clean TiN(100), tricarbonyl(trimethylenemethane)ruthenium adsorbed on a full inhibitor layer of 2,2,6,6-tetramethyl-3,5-heptanedione (enol) (bound by Hthd → C11H19O2* + ½ H2; 1.7 per nm²), 1.78 nm² cell by r2SCAN+rVV10 (remark: not checked against measurements) -> molecular adsorption energy (negative if bound) -0.51 eV
a-HfO2 with an OH site density of 6.7 sites/nm², trimethylindium adsorbed on a full inhibitor layer of butanethiol (bound by BuSH + OH* → C4H9S* + H2O; 3.3 per nm²), less one molecule per cell,, 1.19 nm² cell by ωB97M-V//r2SCAN+rVV10 (remark: not checked against measurements; one patch of a glass that a learned potential made) -> molecular adsorption energy (negative if bound) -1.12 eV